Calculated properties

According to DFT (r2SCAN), SrMg$_2$PtGe (I4mm) has a volume-specific absorption cross-section σ$_{abs}$/V of a small sphere in H₂O (400–700 nm) of 18 μm²/μm³ and a volume-specific absorption cross-section σ$_{abs}$/V of a small sphere in H₂O (700–1350 nm) of 5.9 μm²/μm³.
According to DFT (r2SCAN), Cr5Os (P4/mmm) has a volume-specific absorption cross-section σ$_{abs}$/V of a small sphere in H₂O (400–700 nm) of 6.6 μm²/μm³ and a volume-specific absorption cross-section σ$_{abs}$/V of a small sphere in H₂O (700–1350 nm) of 2.6 μm²/μm³.
According to hybrid DFT (HSE06), BaCoRhO$_6$ (P1) has a calculated smallest direct gap of 1.49 eV.
At the DFT (r2SCAN) level, TaV$_2$C$_2$ (R$\bar{3}$m) shows a shear modulus G of 136 GPa, an E-modulus of 347 GPa, a Poisson's ratio ν of 0.27, a crystallographic density D$_x$ of 9.21 g/cm3, a bulk modulus of 252 GPa and a universal anisotropy index A^U of 0.66.
At the r2SCAN+rVV10 level, Ba$_4$PoSe$_3$ (Pmmm) shows an energy above the ground-state hull of 32 meV per atom, a cohesive energy of the solid of 4.66 eV per atom, a crystallographic density D$_x$ of 5.37 g/cm3 and a formation energy with SOC of -2.205 eV per atom.
At the DFT (r2SCAN) level, Na$_4$Zn$_2$GeSi (Amm2) shows a Si 3p orbital occupancy per atom of 4.0 and a DOS-weighted average of E − E$_F$ over occupied Si 3p states of -1.77 eV.
At the r2SCAN+U level, NaAcCoO$_4$ (P2$_1$/m) shows a m$_e$* (3° from [100]) of 9.1 mₑ.
At the r2SCAN+rVV10 level, CoOs(NH$_3$)$_6$(SCN)$_6$ (P$\bar{1}$) shows a total magnetic moment per atom of 0.02 μB/atom.
At the r2SCAN+U level, Cu$_2$V$_3$Sb(PO$_4$)$_6$ (P1) shows an average volume per atom of 12.4 Å^3/atom.
According to r2SCAN+rVV10, C$_{15}$H$_{13}$Br$_2$MnN$_3$ (P$\bar{1}$) has an elastic tensor component C$_{44}$ of 6.7 GPa, an elastic tensor component C$_{55}$ of 4.0 GPa, an elastic tensor component C$_{66}$ of 6.7 GPa, an elastic tensor component C$_{14}$ of -0.3 GPa, an elastic tensor component C$_{15}$ of 2.5 GPa and an elastic tensor component C$_{16}$ of 3.0 GPa.
At the r2SCAN+rVV10 level, AgAu$_2$Te$_4$ (I4$_1$/a) shows a mean Bader effective charge Q$_B$ of Ag of 0.18 e, a mean Bader effective charge Q$_B$ of Au of -0.24 e and a mean Bader effective charge Q$_B$ of Te of 0.08 e.
According to DFT (r2SCAN), Sc$_3$Pd$_2$Al$_9$ (Immm) has an E$_{form}$ of -0.59 eV per atom.
At the DFT (r2SCAN) level, Hf$_4$Co$_7$Ge$_6$ (Im$\bar{3}$m) shows a hafnium 5d density of states at the Fermi energy per eV per hafnium atom of 0.40, a cobalt 3d density of states at the Fermi energy per eV per cobalt atom of 0.56, a germanium 4s density of states at the Fermi energy per eV per germanium atom of 0.014 and a germanium 4p density of states at the Fermi energy per eV per germanium atom of 0.11.
At the r2SCAN+rVV10 level, K₄Pa₃UTe₈ (R3̄m, rhombohedral) shows a U 5f orbital occupancy per atom of 3.1, a DOS-weighted average of E − E$_F$ over occupied U 5f states of -0.93 eV, a Te 5s orbital occupancy per atom of 1.7, a DOS-weighted average of E − E$_F$ over occupied Te 5s states of -11.63 eV, a Te 5p orbital occupancy per atom of 4.6 and a DOS-weighted average of E − E$_F$ over occupied Te 5p states of -3.28 eV.
At the r2SCAN+rVV10 level, Y$_4$BCl$_6$ (Pbam) shows an yttrium 4d density of states at the Fermi energy per eV per yttrium atom of 0.81, a boron 2p density of states at the Fermi energy per eV per boron atom of 0.064 and a chlorine 3p density of states at the Fermi energy per eV per chlorine atom of 0.036.
At the DFT (r2SCAN) level, Sc$_4$Ru$_3$Al (P4/mmm) shows an E$_{form}$ of -0.59 eV per atom.
At the r2SCAN+rVV10 shifted to the HSE06 gap level, Pb$_2$NpS$_4$ (Pbam) shows a refractive index along the a axis at 589 nm of 3.29, a real part of the refractive index for E ∥ b at 589 nm of 2.98 and a refractive index along the c axis at 589 nm of 3.23.
According to r2SCAN+U, Mn5W(PO4)6 (P1) has a P–O nearest-neighbor distance of 1.49 Å, a W–O nearest-neighbor distance of 1.85 Å and a Mn–O nearest-neighbor distance of 1.87 Å.
According to DFT (r2SCAN), Pd$_2$Pt$_3$Ga$_8$ (Cmmm) has an avg. Bader vol. (Pd) of 19.4 Å^3, an avg. Bader vol. (Pt) of 21.0 Å^3 and an avg. Bader vol. (Ga) of 14.2 Å^3.
At the DFT (r2SCAN) level, Y$_3$Mg$_3$Rh$_2$Pt (P$\bar{6}$2m) shows a mean Bader effective charge Q$_B$ of Y of 1.59 e, a mean Bader effective charge Q$_B$ of Mg of 1.42 e, a mean Bader effective charge Q$_B$ of Rh of -2.78 e and a mean Bader effective charge Q$_B$ of Pt of -3.46 e.
According to r2SCAN+rVV10, C11H20Cl3NO3 (P21) has a H–O nearest-neighbor distance of 0.97 Å, a H–N nearest-neighbor distance of 1.04 Å, a C–H nearest-neighbor distance of 1.09 Å, a C–O nearest-neighbor distance of 1.24 Å, a nearest-neighbour spacing d(C–C) of 1.52 Å and a C–N nearest-neighbor distance of 1.52 Å.
According to r2SCAN+rVV10, C$_{30}$H$_{14}$CuF$_8$O$_4$ (P$\bar{1}$) has a total magnetic moment per atom of 0.02 μB/atom.
According to DFT (r2SCAN), Ta3Nb3Rh2 (R32) has a spectral position of the reflectivity minimum of 600 nm and a R at the reflectance dip of 63 %.
At the DFT (r2SCAN) level, SrMgAl$_2$ (Cmcm) shows a real dielectric function ε$_1$(633 nm) of -6.3 and an imaginary part of the dielectric function at 633 nm of 22.